Calculated properties

Task: estimate the r2SCAN+rVV10 result for the reaction MoCl5 → MoCl4* + Cl* at a full inhibitor layer of butanethiol (bound by BuSH → C4H9S* + H*; 3.6 per nm²) on clean CoSi₂(111) terminated by a Si-Co-Si trilayer (1.10 nm² cell) (remark: not checked against measurements; a product has no bond to the surface, and might desorb).
Answer: reaction energy (from the separated reactants to the adsorbed products) -1.70 eV

Q: What does rev-vdW-DF2//r2SCAN+rVV10 give for the reaction [C4H9S]* + SiH3(NSi2H6) → NSi2H6* + [C4H9S]SiH3 at a full inhibitor layer of butanethiol (bound by BuSH → C4H9S* + ½ H2; 5.6 per nm²), less one molecule per cell, on TiN (100), bare (1.78 nm² cell) (remark: not checked against measurements; its electronic state is in doubt; other bonds change too; the reference layer relaxed to a lower form)?
A: The reaction energy (from the separated reactants to the adsorbed products) is 0.48 eV.

Task: estimate the r2SCAN+rVV10 result for the reaction O-H* + Hf(NMe2)4 → O-Hf(NMe2)3* + HNMe2 (Hf(NMe2)4 = tetrakis(dimethylamido)hafnium) at a full inhibitor layer of 1-octanethiol (bound by OctSH + OH* → C8H17S* + H2O; 4.2 per nm²), less one molecule per cell, on amorphous HfO₂ with 6.7 OH/nm² (1.19 nm² cell) (remark: not checked against measurements; a surface atom is drawn up, over an unknown barrier; one patch of a glass that a learned potential made).
Answer: reaction energy (from the separated reactants to the adsorbed products) 0.37 eV

Task: estimate the rev-vdW-DF2//r2SCAN+rVV10 result for the reaction O-[C4H11Si]* + MoO2Cl2 → O-MoOCl2(O[C4H11Si])* at a full inhibitor layer of butylsilane (bound by SiH3(nBu) + H* → SiC4H11* + H2; 2.7 per nm²) on amorphous Al₂O₃ with 7.2 OH/nm² (1.11 nm² cell) (remark: not checked against measurements; one patch of a glass that a learned potential made; the slab has a lower form).
Answer: reaction energy (from the separated reactants to the adsorbed products) -0.91 eV

Q: What does r2SCAN+rVV10 give for the reaction Mo(cht)(CO)2* + H2 → Mo(cht)(CO)(H2)* + CO on AlN(0001), with NH2 on three in four of the top Al atoms and NH3 on the rest, carrying the product of Mo(cht)(CO)3 → Mo(cht)(CO)2* + CO (1.00 nm² cell) (remark: not checked against measurements; the polar slab has an unscreened field)?
A: The reaction energy (from the separated reactants to the adsorbed products) is 1.42 eV, the reaction energy (from the separated reactants to the separated products) is 1.61 eV and the desorption energy of the gaseous product is 0.19 eV.

Task: estimate the rev-vdW-DF2//r2SCAN+rVV10 result for the reaction Mo(PhEt)2 → MoC8H10(H)* + C8H10* (addition of the surface's O-H to its PhEt ligand and its Mo, with what it took from the surface in brackets, in which further bonds part too; Mo(PhEt)2 = bis(ethylbenzene)molybdenum) on amorphous InGaZnO₄ with 6.9 OH/nm² (1.16 nm² cell) (remark: not checked against measurements; one patch of a glass that a learned potential made; the slab has a lower form).
Answer: reaction energy (from the separated reactants to the adsorbed products, with the surface annealed) -0.21 eV

Q: What does r2SCAN+rVV10 give for the reaction Ru(tmm)(CO)3 → C7H5O3Ru* + H* (by C-H scission; Ru(tmm)(CO)3 = tricarbonyl(trimethylenemethane)ruthenium) on bare Rh(111) slab (0.99 nm² cell) (remark: not checked against measurements; other bonds change too; r2SCAN+rVV10's magnetism here may be an artefact)?
A: The reaction energy (from the separated reactants to the adsorbed products, with the surface annealed) is -4.17 eV.

Task: estimate the HSE06-D3(BJ)//r2SCAN+rVV10 result for the reaction O-H* + MoCl5 → O-MoCl4* + HCl at a full inhibitor layer of bis(dimethylamino)dimethylsilane (bound by SiMe2(NMe2)2 + H* → SiC4H12N* + C2H7N; 2.0 per nm²), less one molecule per cell, on amorphous MoO₃, OH coverage 4.1 nm⁻² (native MoOx model) (1.46 nm² cell) (remark: not checked against measurements; one patch of a glass that a learned potential made; the reference layer relaxed to a lower form).
Answer: reaction energy (from the separated reactants to the adsorbed products) -1.50 eV and reaction energy (from the separated reactants to the separated products) -1.12 eV

Task: estimate the ωB97M-V//r2SCAN+rVV10 result for the reaction O-H* + CCTBA → O-Co2(CO)6(C6H10·H)* (CCTBA = dicobalt hexacarbonyl tert-butylacetylene) on methylated amorphous SiO2 (a model of SiOCH), with 2.8 Si-CH3 and 1.4 OH per nm² (1.45 nm² cell) (remark: not checked against measurements; its electronic state is in doubt; one patch of a glass that a learned potential made; the slab may have a lower form).
Answer: reaction energy (from the separated reactants to the adsorbed products) 0.02 eV

Q: What does HSE06-D3(BJ)//r2SCAN+rVV10 with a CCSD(T) cluster correction give for the reaction O-H* + MoCl5 → O-MoCl4* + HCl on OH- and H-passivated Si(100)-(2×1) with one of each on every dimer and the OH groups lined up on a single side of the row (1.18 nm² cell) (remark: not checked against measurements; other bonds change too)?
A: The reaction energy (from the separated reactants to the adsorbed products) is -1.34 eV, the reaction energy (from the separated reactants to the separated products) is -1.03 eV and the desorption energy of the gaseous product is 0.32 eV.

Task: estimate the rev-vdW-DF2//r2SCAN+rVV10 result for the reaction Si-H* + MoCl5 → Si-MoCl4* + HCl on 4H-SiC(0001) with 1 ML of H (one atop each surface Si) (0.98 nm² cell) (remark: not checked against measurements; on the hexagonally stacked one of this polytype's two terraces).
Answer: reaction energy (from the separated reactants to the separated products) 1.55 eV

Q: What does r2SCAN+rVV10 give for the reaction [C2H3O2]* + Ru(acac)2(CO)2 → [C2H3O2]Ru(acac)2(CO)* + CO (Ru(acac)2(CO)2 = bis(acetylacetonato)dicarbonylruthenium) at a full inhibitor layer of acetic acid (bound by AcOH → C2H3O2* + ½ H2; 7.6 per nm²), less one molecule per cell, on bare Ru(0001) slab (1.57 nm² cell) (remark: not checked against measurements)?
A: The reaction energy (from the separated reactants to the adsorbed products) is 1.14 eV.

Task: estimate the r2SCAN+rVV10 result for the reaction N-H* + HfCl4 → N-HfCl3* + HCl at a full inhibitor layer of (3-aminopropyl)triethoxysilane (bound by APTES → SiC9H22NO3* + H*; 1.7 per nm²) on amorphous Si₃N₄ with surface densities of 4.3 NH₂ and 4.3 NH per nm² (1.16 nm² cell) (remark: not checked against measurements; its edge-sharing tetrahedra may be unusually reactive; one patch of a glass that a learned potential made; other bonds change too; the reference layer relaxed to a lower form; the slab has a lower form).
Answer: reaction energy (from the separated reactants to the adsorbed products) -0.90 eV and reaction energy (from the separated reactants to the separated products) -0.06 eV

Q: What does rev-vdW-DF2//r2SCAN+rVV10 give for the reaction Mo(C6H6)2 → Mo(C6H6)* + C6H6* on bare Cu(111) slab (0.88 nm² cell) (remark: not checked against measurements; a structure isn't fully relaxed)?
A: The reaction energy (from the separated reactants to the adsorbed products) is -0.75 eV.

Task: estimate the HSE06-D3(BJ)//r2SCAN+rVV10 result for the reaction C2H5O* + H2O → EtOH + OH* at a full inhibitor layer of ethanol (bound by EtOH + OH* → C2H5O* + H2O; 3.4 per nm²) on a-WO₃ with 4.1 OH/nm² (W native oxide model) (1.46 nm² cell) (remark: r2SCAN+rVV10 missed its lab check on layers' densities and losses; one patch of a glass that a learned potential made).
Answer: reaction energy (from the separated reactants to the adsorbed products) 0.57 eV, reaction energy (from the separated reactants to the separated products) 0.35 eV, reaction energy (from the separated reactants to the separated products, with the surface annealed) 0.26 eV and desorption energy of the gaseous product -0.23 eV

Task: estimate the optB88-vdW//r2SCAN+rVV10 result for the reaction Si(NCO)4 → Si(NCO)3* + NCO* at a full inhibitor layer of aniline (bound by aniline → C6H6N* + ½ H2; 2.6 per nm²) on bare Mo(110) slab (1.54 nm² cell) (remark: not checked against measurements).
Answer: reaction energy (from the separated reactants to the adsorbed products) 0.47 eV

Task: estimate the optB88-vdW//r2SCAN+rVV10 result for the reaction Ru(acac)3 → C15H20O6Ru* + H* (by C-H scission; Ru(acac)3 = tris(acetylacetonato)ruthenium) on bare Co(0001) slab (1.47 nm² cell) (remark: not checked against measurements).
Answer: reaction energy (from the separated reactants to the adsorbed products) -1.87 eV

Q: What does HSE06-D3(BJ)//r2SCAN+rVV10 give for the reaction Ru(tmm)(CO)3 → C7H5O3Ru* + H* (by C-H scission, and then H2O leaves to the gas; Ru(tmm)(CO)3 = tricarbonyl(trimethylenemethane)ruthenium) at a full inhibitor layer of (dimethylamino)trimethylsilane (bound by SiMe3(NMe2) + H* → SiC3H9* + C2H7N; 2.8 per nm²) on OH-covered wurtzite CoO(0001) (5.7 bridging OH/nm²) as a model for the native oxide on Co (1.40 nm² cell) (remark: not checked against measurements)?
A: The reaction energy (from the separated reactants to the adsorbed products) is 2.37 eV and the reaction energy (from the separated reactants to the separated products) is 3.53 eV.

Q: What does optB88-vdW//r2SCAN+rVV10 give for the reaction MoO2Br2 → MoO2Br* + Br* at a full inhibitor layer of (dimethylamino)trimethylsilane (bound by SiMe3(NMe2) → SiC5H14N* + ½ H2; 2.0 per nm²) on bare W(110) slab (1.48 nm² cell) (remark: not checked against measurements)?
A: The reaction energy (from the separated reactants to the adsorbed products) is -3.71 eV.